First-principles data

At the DFT-PBEsol level, monoclinic ordered Sn0.5Ge0.5S in Cm (remark: doubtful: the reference from which the result counts may be unsound) shows an energy of formation of -0.4 eV/atom. According to hybrid DFT (HSE06), tetragonal LaTi2Ni in P4/mmm has a density of states within about 0.2 eV of the Fermi level of 0.974 states/eV per atom. According to DFT (r2SCAN), tetragonal ordered Mg0.2Cd0.8Se in I-4m2 has a density of 5.091 g/cm³, a mean distance to the nearest neighbour of 2.632 Å, a lattice constant a of 4.318 Å, a lattice constant c of 30.40 Å and a mean distance from the Se site to its 4 nearest neighbours of 2.641 Å. According to DFT (r2SCAN), monoclinic Nb2CoIr3 in C2/m (remark: doubtful: the cell and its end members may not have kept one structure) has an energy of mixing from NbCo2 and NbIr2 in the Fd-3m structure of -112.7 meV/atom.